Computed values

According to r2SCAN+DMFT at 600 K with a fixed double counting, GaZnCo2 (I4/mmm) has a relative change in resistivity for a tenfold reduction in the assumed scattering rate of 85 %.
According to r2SCAN+DMFT at 600 K with a fixed double counting, Cu5Mn3 (Cmmm) (double counting: fixed, bands: r2scan, kelvin: 600) has a relative change in resistivity for a tenfold reduction in the assumed scattering rate of 4 %, a paramagnetic PF (DMFT, 600 K) of 0.4 μW/(cm K²) and an electronic contribution to the thermal conductivity of the paramagnetic phase at 600 K (DMFT) of 12.4 W/(m·K).
According to r2SCAN+DMFT at 600 K with a fixed double counting, Rh5Fe3 (Cmmm) has a relative change in resistivity for a tenfold reduction in the assumed scattering rate of 11 %, a paramagnetic PF (DMFT, 600 K) of 0.0 μW/(cm K²) and an electronic contribution to the thermal conductivity of the paramagnetic phase at 600 K (DMFT) of 25.0 W/(m·K).
At the r2SCAN+DMFT at 600 K with a fixed double counting level, ZnCoSc2 (Fm-3m) (double counting: fixed, bands: r2scan, kelvin: 600) shows a relative change in resistivity for a tenfold reduction in the assumed scattering rate of 82 %.
According to r2SCAN+DMFT at 600 K, IrCa2O4 (P-62m) has a relative change in resistivity for a tenfold reduction in the assumed scattering rate of 18 % and an electronic contribution to the thermal conductivity of the paramagnetic phase at 600 K (DMFT) of 0.4 W/(m·K).
According to r2SCAN+DMFT at 600 K with J = 0.95 eV and a fixed double counting, CoFeB (Fmmm) (j: 0.95, double counting: fixed, bands: r2scan, kelvin: 600) has a relative change in resistivity for a tenfold reduction in the assumed scattering rate of 15 % and an electronic contribution to the thermal conductivity of the paramagnetic phase at 600 K (DMFT) of 16.9 W/(m·K).
At the r2SCAN+DMFT at 600 K with J = 0.3 eV and a fixed double counting level, Co4Mn3Si (I4/mmm) (j: 0.3, double counting: fixed, bands: r2scan, kelvin: 600) shows a relative change in resistivity for a tenfold reduction in the assumed scattering rate of 40 % and an electronic contribution to the thermal conductivity of the paramagnetic phase at 600 K (DMFT) of 23.2 W/(m·K).
According to r2SCAN+DMFT at 600 K with a fixed double counting, Co3MoTi4 (P4/mmm) (double counting: fixed, bands: r2scan, kelvin: 600) has a relative change in resistivity for a tenfold reduction in the assumed scattering rate of 75 %.